Computed values

Sr4ScTi3O12 [Im-3m] was studied in r2SCAN, where its Drude plasma frequency equals 1.63 eV, its Fermi velocity v_F (rms) equals 2.16 ×10⁵ m/s, its bulk resistivity × electron mean free path equals 41.9 ×10⁻¹⁶ Ω m² and its degree of spin polarization of the current equals -94 %. Within r²SCAN+rVV10, NiPdSb6 [C2/m] is found to have a Drude plasma frequency of 3.66 eV, a Fermi velocity v_F (rms) of 4.74 ×10⁵ m/s, a bulk resistivity × electron mean free path of 18.6 ×10⁻¹⁶ Ω m², a minimum plasma frequency of 3.57 eV, a largest principal plasma frequency of 3.78 eV and a resistivity–mean free path product along the best axis of 17.7 ×10⁻¹⁶ Ω m². Within r2SCAN, MoGeSi [P4/nmm, no. 129] is found to have a Drude plasma frequency of 2.47 eV, a Fermi velocity v_F (rms) of 5.55 ×10⁵ m/s, a bulk resistivity × electron mean free path of 46.4 ×10⁻¹⁶ Ω m², a minimum plasma frequency of 2.31 eV, a largest principal plasma frequency of 2.76 eV and a resistivity–mean free path product along the best axis of 44.5 ×10⁻¹⁶ Ω m². Within r2SCAN, SrAu4In4 [P42/nmc] is found to have a Drude plasma frequency of 4.83 eV, a Fermi velocity v_F (rms) of 7.64 ×10⁵ m/s, a bulk resistivity × electron mean free path of 17.2 ×10⁻¹⁶ Ω m², a minimum plasma frequency of 4.09 eV, a largest principal plasma frequency of 5.15 eV and a resistivity–mean free path product along the best axis of 15.3 ×10⁻¹⁶ Ω m². Within r2SCAN, Pt2PdRh [R-3m, no. 166] is found to have a Drude plasma frequency of 6.97 eV, a Fermi velocity v_F (rms) of 4.89 ×10⁵ m/s, a bulk resistivity × electron mean free path of 5.79 ×10⁻¹⁶ Ω m², a minimum plasma frequency of 5.75 eV, a largest principal plasma frequency of 7.51 eV and a resistivity–mean free path product along the best axis of 4.94 ×10⁻¹⁶ Ω m². PtRhMg2 [P4/mmm, no. 123] was studied in r2SCAN, where its Drude plasma frequency equals 6.06 eV, its Fermi velocity v_F (rms) equals 8.54 ×10⁵ m/s, its bulk resistivity × electron mean free path equals 12.4 ×10⁻¹⁶ Ω m², its minimum plasma frequency equals 5.91 eV, its largest principal plasma frequency equals 6.13 eV and its resistivity–mean free path product along the best axis equals 11.7 ×10⁻¹⁶ Ω m². RhMnMoGe [F-43m, no. 216] was studied in r2SCAN, where its Drude plasma frequency equals 2.61 eV, its Fermi velocity v_F (rms) equals 2.85 ×10⁵ m/s, its bulk resistivity × electron mean free path equals 24.6 ×10⁻¹⁶ Ω m² and its degree of spin polarization of the current equals 30 %. Within r2SCAN, ZnPd12Fe3 [P4/mmm, no. 123] is found to have a Drude plasma frequency of 4.65 eV, a Fermi velocity v_F (rms) of 4.32 ×10⁵ m/s, a bulk resistivity × electron mean free path of 13.1 ×10⁻¹⁶ Ω m², a minimum plasma frequency of 4.53 eV, a largest principal plasma frequency of 4.70 eV and a resistivity–mean free path product along the best axis of 12.3 ×10⁻¹⁶ Ω m². AlNi2Mg3La2 [Cm, no. 8] was studied in r2SCAN, where its Drude plasma frequency equals 2.57 eV, its Fermi velocity v_F (rms) equals 3.50 ×10⁵ m/s, its bulk resistivity × electron mean free path equals 27.8 ×10⁻¹⁶ Ω m², its minimum plasma frequency equals 1.91 eV, its largest principal plasma frequency equals 3.38 eV and its resistivity–mean free path product along the best axis equals 17.3 ×10⁻¹⁶ Ω m². YCo2Al3 [Cmcm] was studied in r2SCAN, where its Drude plasma frequency equals 2.89 eV, its Fermi velocity v_F (rms) equals 2.89 ×10⁵ m/s, its bulk resistivity × electron mean free path equals 18.2 ×10⁻¹⁶ Ω m², its minimum plasma frequency equals 2.87 eV, its largest principal plasma frequency equals 2.91 eV and its resistivity–mean free path product along the best axis equals 16.2 ×10⁻¹⁶ Ω m². Ni8Y2P [Amm2, no. 38] was studied in r2SCAN, where its Drude plasma frequency equals 2.83 eV, its Fermi velocity v_F (rms) equals 2.49 ×10⁵ m/s, its bulk resistivity × electron mean free path equals 16.9 ×10⁻¹⁶ Ω m², its minimum plasma frequency equals 2.39 eV, its largest principal plasma frequency equals 3.16 eV and its resistivity–mean free path product along the best axis equals 13.5 ×10⁻¹⁶ Ω m². Within r2SCAN, Co5Sc [F-43m, no. 216] is found to have a Drude plasma frequency of 4.12 eV, a Fermi velocity v_F (rms) of 2.92 ×10⁵ m/s, a bulk resistivity × electron mean free path of 11.8 ×10⁻¹⁶ Ω m² and a degree of spin polarization of the current of 48 %. Within r²SCAN+rVV10, TaW2Se2S4 [P3m1] is found to have a Drude plasma frequency of 1.38 eV, a Fermi velocity v_F (rms) of 3.36 ×10⁵ m/s, a bulk resistivity × electron mean free path of 88.4 ×10⁻¹⁶ Ω m², a minimum plasma frequency of 0.12 eV, a largest principal plasma frequency of 1.69 eV and a resistivity–mean free path product along the best axis of 59.2 ×10⁻¹⁶ Ω m². VZrB2 [Amm2, no. 38] was studied in r2SCAN, where its Drude plasma frequency equals 2.73 eV, its Fermi velocity v_F (rms) equals 3.06 ×10⁵ m/s, its bulk resistivity × electron mean free path equals 21.6 ×10⁻¹⁶ Ω m², its minimum plasma frequency equals 2.12 eV, its largest principal plasma frequency equals 3.53 eV and its resistivity–mean free path product along the best axis equals 14.0 ×10⁻¹⁶ Ω m². Within r2SCAN, VNb2B4 [Immm, no. 71] is found to have a Drude plasma frequency of 5.04 eV, a Fermi velocity v_F (rms) of 5.09 ×10⁵ m/s, a bulk resistivity × electron mean free path of 10.6 ×10⁻¹⁶ Ω m², a minimum plasma frequency of 4.72 eV, a largest principal plasma frequency of 5.46 eV and a resistivity–mean free path product along the best axis of 8.51 ×10⁻¹⁶ Ω m². Within r2SCAN, InPt6Nb [P4/mmm, no. 123] is found to have a Drude plasma frequency of 1.88 eV, a Fermi velocity v_F (rms) of 3.78 ×10⁵ m/s, a bulk resistivity × electron mean free path of 62.5 ×10⁻¹⁶ Ω m², a minimum plasma frequency of 1.76 eV, a largest principal plasma frequency of 2.08 eV and a resistivity–mean free path product along the best axis of 48.9 ×10⁻¹⁶ Ω m². Pd4BaF12 [Im-3m, no. 229] was studied in r2SCAN, where its Drude plasma frequency equals 2.18 eV, its Fermi velocity v_F (rms) equals 4.52 ×10⁵ m/s and its bulk resistivity × electron mean free path equals 50.3 ×10⁻¹⁶ Ω m². Within r2SCAN, Zr4ZnP [P4/mcc] is found to have a Drude plasma frequency of 3.12 eV, a Fermi velocity v_F (rms) of 3.09 ×10⁵ m/s, a bulk resistivity × electron mean free path of 17.0 ×10⁻¹⁶ Ω m², a minimum plasma frequency of 2.89 eV, a largest principal plasma frequency of 3.53 eV and a resistivity–mean free path product along the best axis of 15.3 ×10⁻¹⁶ Ω m². ZrRhIrCu [Pmmm] was studied in r2SCAN, where its Drude plasma frequency equals 4.32 eV, its Fermi velocity v_F (rms) equals 3.49 ×10⁵ m/s, its bulk resistivity × electron mean free path equals 10.6 ×10⁻¹⁶ Ω m², its minimum plasma frequency equals 3.34 eV, its largest principal plasma frequency equals 4.97 eV and its resistivity–mean free path product along the best axis equals 8.31 ×10⁻¹⁶ Ω m². Within r2SCAN, Zn3Ru [Pm-3m, no. 221] is found to have a Drude plasma frequency of 4.87 eV, a Fermi velocity v_F (rms) of 6.06 ×10⁵ m/s and a bulk resistivity × electron mean free path of 13.0 ×10⁻¹⁶ Ω m². Pt4Rh5 [I4/mmm, no. 139] was studied in r2SCAN, where its Drude plasma frequency equals 7.43 eV, its Fermi velocity v_F (rms) equals 4.28 ×10⁵ m/s, its bulk resistivity × electron mean free path equals 4.10 ×10⁻¹⁶ Ω m², its minimum plasma frequency equals 7.40 eV, its largest principal plasma frequency equals 7.47 eV and its resistivity–mean free path product along the best axis equals 3.96 ×10⁻¹⁶ Ω m². Within r2SCAN, SnGaZn4 [F-43m, no. 216] is found to have a Drude plasma frequency of 10.02 eV, a Fermi velocity v_F (rms) of 14.1 ×10⁵ m/s and a bulk resistivity × electron mean free path of 7.21 ×10⁻¹⁶ Ω m². Pt6TiMg5 [Immm, no. 71] was studied in r2SCAN, where its Drude plasma frequency equals 4.75 eV, its Fermi velocity v_F (rms) equals 6.95 ×10⁵ m/s, its bulk resistivity × electron mean free path equals 15.9 ×10⁻¹⁶ Ω m², its minimum plasma frequency equals 2.81 eV, its largest principal plasma frequency equals 6.73 eV and its resistivity–mean free path product along the best axis equals 8.18 ×10⁻¹⁶ Ω m². Ni2Mg5Ca [Immm, no. 71] was studied in r2SCAN, where its Drude plasma frequency equals 5.08 eV, its Fermi velocity v_F (rms) equals 5.95 ×10⁵ m/s, its bulk resistivity × electron mean free path equals 12.5 ×10⁻¹⁶ Ω m², its minimum plasma frequency equals 4.81 eV, its largest principal plasma frequency equals 5.23 eV and its resistivity–mean free path product along the best axis equals 11.7 ×10⁻¹⁶ Ω m². Within r2SCAN, AlTi5 [Cmmm, no. 65] is found to have a Drude plasma frequency of 2.12 eV, a Fermi velocity v_F (rms) of 1.97 ×10⁵ m/s, a bulk resistivity × electron mean free path of 22.5 ×10⁻¹⁶ Ω m², a minimum plasma frequency of 1.77 eV, a largest principal plasma frequency of 2.29 eV and a resistivity–mean free path product along the best axis of 18.7 ×10⁻¹⁶ Ω m². Within r2SCAN, Ag2Mg15Sr2 [R-3m, no. 166] is found to have a Drude plasma frequency of 4.14 eV, a Fermi velocity v_F (rms) of 5.86 ×10⁵ m/s, a bulk resistivity × electron mean free path of 18.3 ×10⁻¹⁶ Ω m², a minimum plasma frequency of 3.73 eV, a largest principal plasma frequency of 4.86 eV and a resistivity–mean free path product along the best axis of 14.1 ×10⁻¹⁶ Ω m². IrMn5 [Cmmm, no. 65] was studied in r2SCAN, where its Drude plasma frequency equals 3.28 eV, its Fermi velocity v_F (rms) equals 3.86 ×10⁵ m/s, its bulk resistivity × electron mean free path equals 19.1 ×10⁻¹⁶ Ω m², its minimum plasma frequency equals 2.21 eV, its largest principal plasma frequency equals 3.96 eV and its resistivity–mean free path product along the best axis equals 13.6 ×10⁻¹⁶ Ω m². La4Pt3Te [P63/mmc] was studied in r2SCAN, where its Drude plasma frequency equals 1.25 eV, its Fermi velocity v_F (rms) equals 3.13 ×10⁵ m/s, its bulk resistivity × electron mean free path equals 110 ×10⁻¹⁶ Ω m², its minimum plasma frequency equals 1.10 eV, its largest principal plasma frequency equals 1.51 eV and its resistivity–mean free path product along the best axis equals 92.4 ×10⁻¹⁶ Ω m². Within r2SCAN, Pd6BeSb2 [P-62m] is found to have a Drude plasma frequency of 4.18 eV, a Fermi velocity v_F (rms) of 6.48 ×10⁵ m/s, a bulk resistivity × electron mean free path of 19.0 ×10⁻¹⁶ Ω m², a minimum plasma frequency of 4.14 eV, a largest principal plasma frequency of 4.25 eV and a resistivity–mean free path product along the best axis of 17.7 ×10⁻¹⁶ Ω m². Within r2SCAN, Ag4OF2 [I4/mmm, no. 139] is found to have a Drude plasma frequency of 0.92 eV, a Fermi velocity v_F (rms) of 2.23 ×10⁵ m/s, a bulk resistivity × electron mean free path of 154 ×10⁻¹⁶ Ω m², a minimum plasma frequency of 0.82 eV, a largest principal plasma frequency of 0.97 eV and a resistivity–mean free path product along the best axis of 129 ×10⁻¹⁶ Ω m². CuRhYGe2 [I-4m2, no. 119] was studied in r2SCAN, where its Drude plasma frequency equals 4.81 eV, its Fermi velocity v_F (rms) equals 4.69 ×10⁵ m/s, its bulk resistivity × electron mean free path equals 11.4 ×10⁻¹⁶ Ω m², its minimum plasma frequency equals 4.18 eV, its largest principal plasma frequency equals 5.88 eV and its resistivity–mean free path product along the best axis equals 8.29 ×10⁻¹⁶ Ω m². Within r2SCAN, In6CdK [P4/mmm, no. 123] is found to have a Drude plasma frequency of 3.96 eV, a Fermi velocity v_F (rms) of 7.85 ×10⁵ m/s, a bulk resistivity × electron mean free path of 27.7 ×10⁻¹⁶ Ω m², a minimum plasma frequency of 2.45 eV, a largest principal plasma frequency of 4.53 eV and a resistivity–mean free path product along the best axis of 22.2 ×10⁻¹⁶ Ω m².